r2SCAN0 run on rhombohedral HgCa2O3 [R-3m, No. 166] finished: theoretical bandgap energy = 4.54 eV
HSE06 run on trigonal ZnHgCd2Se4 [P3m1, No. 156], in the unit cell of Cd2HgZnS4 finished: theoretical bandgap energy = 1.39 eV
r2SCAN+rVV10 run on triclinic SnGe3O4 [P1, No. 1], biaxial ε_∥ = +2.25%, (001) plane finished: strain energy E_s = 3.392 meV atom⁻¹, avg. in-plane stress (+ = tension) = 1.399 GPa
HSE06 run on tetragonal Ru2LaAs2 [I4/mmm, No. 139] finished: average DOS within approximately ±0.2 eV of the Fermi level = 0.282 states/eV per atom
PBEsol run on trigonal GaB3N3As [P3m1, No. 156] finished: formation energy = -0.22 eV/atom
SCAN+rVV10 run on tetragonal PtTe2 [I4/mmm, No. 139] finished: formation energy = 0.10 eV/atom [measured: PtTe2 (P-3m1): formation enthalpy -14 kcal/mol (298 K)]
PBEsol run on orthorhombic Cs3H2F [Immm, No. 71], biaxial ε_∥ = -0.75%, (001) plane (remark: without LO-TO splitting) finished: ω_max(Γ) = 616 cm-1
PBEsol run on monoclinic ZnMgCdTe3 [Cm, No. 8] finished: static dielectric constant = 10.3
PBEsol run on PbHg2S3 [Cc] (remark: doubtful: the cell's symmetry or starting geometry may have kept it from a lower structure) finished: formation energy = -0.23 eV/atom
r2SCAN run on monoclinic Pb4SrBaTe6 [C2/m, No. 12], -2.4% uniaxial deformation along [010] finished: theoretical minimum direct energy gap = 1.648 eV
PBEsol run on monoclinic HfZn2O4 [C2/m, No. 12], +1% biaxial strain parallel to (010), zero out-of-plane strain finished: lowest zone-centre optic mode frequency (negative when imaginary) = 82.85 cm-1
LDA run on orthorhombic GaIn2BSb2P2 [Pmm2, No. 25] finished: average DOS within approximately ±0.2 eV of the Fermi level = 0.140 states/eV per atom